| Crystal | Symmetry | Case | Method | Remark | Result |
|---|---|---|---|---|---|
| molybdenum phosphide | P6̄m2, hexagonal | V_P–C complex, relative to the defect-free crystal, C adjacent to 6 Mo, CH₄ as C source and H₂ as by-product, pure P as reservoir for the removed P | PBEsol on rescaled r2SCAN geometries | not checked against measurements | heat of solution without zero-point correction 3.65 eV; impurity solution energy after r2SCAN zero-point correction 3.07 eV |
| gas-phase ligand exchange NbCp(CO)4 + AlCl3 → NbCl(CO)4 + AlCpCl2 | - | - | transition-state theory with Eckart tunneling on ωB97M-V//ωB97X-D3(BJ) | not checked against measurements; in ωB97M-V at 300 °C it's limited by the products' separation, so only an upper bound; one step's saddle wasn't found in DFT | log10 of the bimolecular rate constant in cm³/(molecule·s) at 100 °C (high-pressure limit) -30.9; log10 of the bimolecular rate constant in cm³/(molecule·s) at 200 °C (high-pressure limit) -26.1; log10 of the bimolecular rate constant in cm³/(molecule·s) at 300 °C (high-pressure limit) -23.0; log10 of the bimolecular rate constant in cm³/(molecule·s) at 400 °C (high-pressure limit) -20.9 |